Calculated properties

Sr-celsian (strontium aluminosilicate) (#15) was studied in r2SCAN, where its electron density of states mass equals 0.47 m_e, its effective density of conduction states at 300 K equals 8.1e+18 per cm³, its distance to the next conduction band equals 1.64 eV, its hole mass equals 13 m_e, its hole density of states mass equals 15 m_e and its effective density of valence states at 300 K equals 1.4e+21 per cm³. La3CoO6 (Cmc21) was studied in r2SCAN+U, where its electron density of states mass equals 9.4 m_e, its effective density of conduction states at 300 K equals 7.2e+20 per cm³, its distance to the next conduction band of its spin equals 0.00 eV, its distance to the conduction bottom of the other spin equals 2.23 eV, its hole mass equals 8.9 m_e and its hole density of states mass equals 7.1 m_e. K2TlGaF6 (R-3) was studied in r2SCAN, where its electron density of states mass equals 1.2 m_e, its effective density of conduction states at 300 K equals 3.3e+19 per cm³, its distance to the next conduction band equals 1.57 eV, its hole mass equals 2.8 m_e, its hole density of states mass equals 7.4 m_e and its effective density of valence states at 300 K equals 5e+20 per cm³. Within r2SCAN+rVV10, KTl2SbBr6 (#146) is found to have an electron density of states mass of 1.5 m_e, an effective density of conduction states at 300 K of 4.8e+19 per cm³, a distance to the next conduction band of 0.42 eV, a hole mass of 4.9 m_e, a hole density of states mass of 4.5 m_e and an effective density of valence states at 300 K of 2.4e+20 per cm³. ZnSe3O9 (Cc) was studied in r2SCAN, where its electron density of states mass equals 2.1 m_e, its effective density of conduction states at 300 K equals 7.6e+19 per cm³, its distance to the next conduction band equals 0.08 eV, its hole mass equals 11 m_e, its hole density of states mass equals 15 m_e and its effective density of valence states at 300 K equals 1.5e+21 per cm³. Within r2SCAN, Ni3GeS4 (C2) is found to have an electron density of states mass of 4.1 m_e, an effective density of conduction states at 300 K of 2.1e+20 per cm³, a distance to the next conduction band of its spin of 0.09 eV, a hole mass of 1.2 m_e, a hole density of states mass of 1.5 m_e and an effective density of valence states at 300 K of 4.6e+19 per cm³. Within r2SCAN+rVV10, C14H12ClN3OS (#2) is found to have an electron density of states mass of 5.0 m_e, an effective density of conduction states at 300 K of 2.8e+20 per cm³, a distance to the next conduction band of 0.03 eV, a hole density of states mass of 16 m_e, an effective density of valence states at 300 K of 1.5e+21 per cm³ and a distance to the next valence band of 0.19 eV. Within r2SCAN, Ga3Am(BO3)4 (C2) is found to have an electron density of states mass of 12 m_e, an effective density of conduction states at 300 K of 1e+21 per cm³, a distance to the next conduction band of its spin of 2.87 eV, a distance to the conduction bottom of the other spin of 2.56 eV, a hole density of states mass of 17 m_e and an effective density of valence states at 300 K of 1.8e+21 per cm³. C28H20Br2HgN8O2 (#2) was studied in r2SCAN+rVV10, where its electron density of states mass equals 5.4 m_e, its effective density of conduction states at 300 K equals 3.1e+20 per cm³, its distance to the next conduction band equals 0.05 eV, its hole mass equals 3.3 m_e, its hole density of states mass equals 4.8 m_e and its effective density of valence states at 300 K equals 2.6e+20 per cm³. Within r2SCAN+rVV10, BaCaZnTe3 (#63) is found to have an electron density of states mass of 0.45 m_e, an effective density of conduction states at 300 K of 7.6e+18 per cm³, a distance to the next conduction band of 0.26 eV, a hole mass of 0.59 m_e, a hole density of states mass of 0.70 m_e and an effective density of valence states at 300 K of 1.5e+19 per cm³. nickel titanate (#1) was studied in r2SCAN+U, where its electron density of states mass equals 4.7 m_e, its effective density of conduction states at 300 K equals 2.6e+20 per cm³, its distance to the next conduction band of its spin equals 0.06 eV, its distance to the conduction bottom of the other spin equals 0.06 eV, its hole mass equals 6.9 m_e and its hole density of states mass equals 4.3 m_e. Within r2SCAN, LaMoN3 (#11) is found to have an electron density of states mass of 1.4 m_e, an effective density of conduction states at 300 K of 4e+19 per cm³, a distance to the next conduction band of 0.56 eV, a hole mass of 1.4 m_e, a hole density of states mass of 4.2 m_e and an effective density of valence states at 300 K of 2.1e+20 per cm³. Within r2SCAN, Sr6V9O2S22 (P-1) is found to have an electron density of states mass of 6.7 m_e, an effective density of conduction states at 300 K of 4.3e+20 per cm³, a distance to the next conduction band of its spin of 0.00 eV, a distance to the conduction bottom of the other spin of 0.41 eV, a hole mass of 12 m_e and a hole density of states mass of 3.9 m_e. Within r2SCAN, MnV4S8 (#194) is found to have an electron density of states mass of 1.2 m_e, an effective density of conduction states at 300 K of 3.3e+19 per cm³, a distance to the next conduction band of its spin of 0.09 eV, a hole mass of 6.1 m_e, a hole density of states mass of 8.1 m_e and an effective density of valence states at 300 K of 5.8e+20 per cm³. Within r2SCAN, Eu6UO12 (#148) is found to have an electron density of states mass of 5.9 m_e, an effective density of conduction states at 300 K of 3.6e+20 per cm³, a distance to the next conduction band of its spin of 0.01 eV, a distance to the conduction bottom of the other spin of 1.02 eV, a hole mass of 7.1 m_e and a hole density of states mass of 9.2 m_e. KYTiO4 (#57) was studied in r2SCAN, where its electron density of states mass equals 2.1 m_e, its effective density of conduction states at 300 K equals 7.5e+19 per cm³, its distance to the next conduction band equals 0.01 eV, its hole mass equals 2.9 m_e, its hole density of states mass equals 4.1 m_e and its effective density of valence states at 300 K equals 2.1e+20 per cm³. Within r2SCAN, Na2LaYS4 (P2/m) is found to have an electron density of states mass of 0.85 m_e, an effective density of conduction states at 300 K of 2e+19 per cm³, a distance to the next conduction band of 0.09 eV, a hole mass of 1.7 m_e, a hole density of states mass of 5.3 m_e and an effective density of valence states at 300 K of 3.1e+20 per cm³. Within r2SCAN+U, Y2Be2FeSi2O10 (#14) is found to have an electron density of states mass of 6.6 m_e, an effective density of conduction states at 300 K of 4.3e+20 per cm³, a distance to the next conduction band of its spin of 0.03 eV, a hole density of states mass of 25 m_e, an effective density of valence states at 300 K of 3.1e+21 per cm³ and a distance to the next valence band of its spin of 0.61 eV. Ba3GeO5 (#215) was studied in r2SCAN, where its electron density of states mass equals 0.42 m_e, its effective density of conduction states at 300 K equals 6.8e+18 per cm³, its distance to the next conduction band equals 1.13 eV, its hole mass equals 1.3 m_e, its hole density of states mass equals 9.0 m_e and its effective density of valence states at 300 K equals 6.8e+20 per cm³. CsPb2IF4 (#123) was studied in r2SCAN, where its electron density of states mass equals 0.38 m_e, its effective density of conduction states at 300 K equals 6e+18 per cm³, its distance to the next conduction band equals 1.81 eV, its hole mass equals 0.91 m_e, its hole density of states mass equals 3.6 m_e and its effective density of valence states at 300 K equals 1.7e+20 per cm³. Within r2SCAN, Sr2LuSbO6 (#12) is found to have an electron density of states mass of 0.40 m_e, an effective density of conduction states at 300 K of 6.4e+18 per cm³, a distance to the next conduction band of 1.68 eV, a hole mass of 1.7 m_e, a hole density of states mass of 2.7 m_e and an effective density of valence states at 300 K of 1.1e+20 per cm³. LaZnInS3 (Pnma) was studied in r2SCAN, where its electron density of states mass equals 0.70 m_e, its effective density of conduction states at 300 K equals 1.5e+19 per cm³, its distance to the next conduction band equals 0.14 eV, its hole mass equals 0.71 m_e, its hole density of states mass equals 0.71 m_e and its effective density of valence states at 300 K equals 1.5e+19 per cm³. Na2PmBiS4 (#10) was studied in r2SCAN, where its electron density of states mass equals 0.85 m_e, its effective density of conduction states at 300 K equals 2e+19 per cm³, its distance to the next conduction band equals 0.28 eV, its hole mass equals 0.61 m_e, its hole density of states mass equals 0.79 m_e and its effective density of valence states at 300 K equals 1.8e+19 per cm³. Sr4CoO6 (#167) was studied in r2SCAN+U, where its electron density of states mass equals 3.6 m_e, its effective density of conduction states at 300 K equals 1.7e+20 per cm³, its distance to the next conduction band of its spin equals 0.00 eV, its distance to the conduction bottom of the other spin equals 0.31 eV, its hole mass equals 2.6 m_e and its hole density of states mass equals 1.6 m_e.